With r2SCAN meta-GGA, we obtain for the (11-1) surface of PtSn7W8O32 (space group C2) a surface energy of 0.42 J/m2.
With r2SCAN+rVV10, we obtain for Cd1 Li2 Se4 Sn1(100) surface (space group Pna2₁) a surface energy of 0.39 J/m2.
Calculations on Lu3 Pt5(101̄1) surface (space group P6̄2m) with r2SCAN meta-GGA yield a surface energy of 1.56 J/m2.
Calculations on Hg1 Sb4 Sn2 Zn1(101) surface (space group I4̄) with RPBE yield a surface energy of 0.25 J/m2.
Calculations on As2 Mn2 Ra1(001) surface (space group I4/mmm) (ISPIN = 1) with r2SCAN meta-GGA yield a surface energy of 0.62 J/m2.
Calculations on Ga1 N3 Ti4(101̄2) surface (space group P6₃/mmc) with DFT (PBEsol) yield a surface energy of 2.17 J/m2.
With r2SCAN meta-GGA, we obtain for Sb3 Sc4 Se1(201) surface (space group Cmmm) a surface energy of 0.51 J/m2.
With r2SCAN meta-GGA, we obtain for the (311) surface of HoZrAl4 (space group F-43m) a surface energy of 1.62 J/m2.
Calculations on ordered Hg₀.₅Cd₀.₅Se(001) surface (space group P4̄m2) with r2SCAN+rVV10 yield a surface energy of 0.25 J/m2.
Calculations on ordered In₀.₅Al₀.₅Se(100) surface (space group I4/mcm) with r2SCAN+rVV10 (remark: perhaps lowered by a distortion) yield a surface energy of 0.31 J/m2.
With r2SCAN meta-GGA, we obtain for the (10-10) surface of 6H-BaFeO3 (space group P63/mmc) a surface energy of 1.08 J/m2.
With r2SCAN meta-GGA, we obtain for Al3 B1 C1(101̄0) surface (space group P6₃/mmc) a surface energy of 1.78 J/m2.